Computed values

rhombohedral LiTaO3 [R3c], LiNbO3 structure, under uniaxial tensile stress along [10-10] by r²SCAN (remark: this method missed its lab check) -> tensile σ_ideal (first true-stress peak) 13.4 GPa, theoretical strength as a fraction of the modulus of elasticity E 0.062